First-principles data

Calculations on ordered AgZnAl<sub>0.75</sub>Ga<sub>0.25</sub>Te<sub>3</sub> (P1, triclinic) with PBEsol yield an energy of mixing from AgZnGaTe3 and AgZnAlTe3 in the Cm structure of 0.143 meV/atom.
With r2SCAN, we obtain for ordered AgZnAl<sub>0.25</sub>Ga<sub>0.75</sub>Te<sub>3</sub> (P1, triclinic) an energy of mixing from AgZnGaTe3 and AgZnAlTe3 in the Cm structure of 0.136 meV/atom.